Simulation summary

Task: estimate the r2SCAN result for Cs<sub>3</sub>BrI<sub>2</sub> (P-3m1).
Answer: formation energy from the elements -1.96 eV/atom

Task: estimate the PBEsol result for FePtMnNi5 (P4/mmm).
Answer: formation energy from the elements -0.10 eV/atom